Simulation summary

PBEsol predicts that CaMgTl2BrCl5 in P1 has a cell volume per atom of 27 Å³ per atom.
PBEsol gives Y₂In₃Ga₃N₈ in P3m1, no. 156 a cell volume per atom of 14 Å³ per atom.